DFT results

HSE06 run on monoclinic hafnium(IV) oxide (space group P2_1/c, no. 14), vacancy-Sn pair (v(O)–Sn(Hf)), charge +1, spin 1/2, on the O site with 3 Hf at a mean 2.08 Å, about C1 symmetry, nucleus: O with 2 Hf at 2.04 to 2.12 Å and 1 Sn at 2.07 Å, 2.07 Å from the atom with the most spin (remark: this charge is never the stable one) finished: isotropic ¹⁷O hyperfine constant A_iso = -66.8 MHz, ¹⁷O anisotropic HFCC A_aniso (A∥ = A_iso + 2A_aniso) = -13.6 MHz, nuclear quadrupole coupling constant of ¹⁷O = -3.65 MHz, EFG asymmetry parameter η = 0.32, net spin within the atom's Voronoi cell = 0.092 electrons, s contribution to the site's PAW-sphere spin magnetisation = 0.008 electrons
transition-state theory on r2SCAN+rVV10 run on amorphous Al2O3 with 7.2×10¹⁴ OH/cm², Si3H8 adsorbed, 1.11 nm² cell (remark: not checked against measurements; includes a surface proton's move; one patch of a glass that a learned potential made; the slab has a lower form) finished: molecular desorption activation energy from the local Arrhenius slope at 250 °C = 0.70 eV, log10 of the pre-exponential for desorption of the adsorbed molecule without reaction, in s⁻¹, at 250 °C = 17.3, log10(k_des/s⁻¹) for molecular desorption at 150 °C = 8.9, log10(k_des/s⁻¹) for molecular desorption at 250 °C = 10.5, log10(k_des/s⁻¹) for molecular desorption at 350 °C = 11.6, log10(k_des/s⁻¹) for molecular desorption at 450 °C = 12.3
r2SCAN with HSE06 band edges run on monoclinic Al7GaN8 (space group Cm, no. 8), substitutional Er impurity at the Ga site (Er(Ga)), an ordered alloy finished: highest stable charge state = 1 e, minimum stable charge q_min = 0.00 e
PBE0-D3(BJ) run on gaseous RuCl4 (remark: a ground state's spin is unsure) finished: energy of the quintet relative to the singlet = 6.0 kJ/mol, energy of the triplet above the singlet = 21.1 kJ/mol
B2GP-PLYP-D3(BJ)//ωB97X-D3(BJ) run on electron-impact cracking of CF3Cl gas to CF2Cl⁺ + F + 2e⁻ (remark: this method's mean absolute error is over its lab check's limit) finished: reaction threshold energy from thermochemistry at 0 K = 13.63 eV
HSE06 on r2SCAN geometries run on am-InGaZnO4, O atom (bonded to 1 In, 1 Ga and 2 Zn; 3.88 Å from the defect) at an O vacancy (charge +2; the missing O was bonded to 1 In, 1 Ga and 1 Zn; nearest metals In at 2.1 Å, Ga at 2.3 Å, Zn at 2.4 Å, In at 3.0 Å and In at 3.4 Å) (remark: such values missed their lab check; a learned potential made the glass) finished: ¹⁷O C_Q = -3.54 MHz
r2SCAN run on amorphous ternary oxide containing indium and zinc in a mole ratio of 1 to 3, Zn atom (bonded to 3 O; to 4 O without the defect; 1.88 Å from the defect) at an O vacancy (charge 0; the missing O was bonded to 1 In and 3 Zn; nearest metals Zn at 1.7 Å, Zn at 1.9 Å, In at 2.2 Å, Zn at 2.4 Å and Zn at 3.1 Å) (remark: such values missed their lab check; a learned potential made the glass; it may ionize in a larger cell) finished: electric quadrupole interaction constant C_Q(⁶⁷Zn) = 12.4 MHz, EFG asymmetry parameter η = 0.13
r2SCAN-D4//ωB97X-D3(BJ) run on the gas-phase dissociative ionization e⁻ + CF2I → CFI⁺ + F + 2 e⁻ (remark: not checked against measurements) finished: reaction threshold energy from thermochemistry at 0 K = 13.47 eV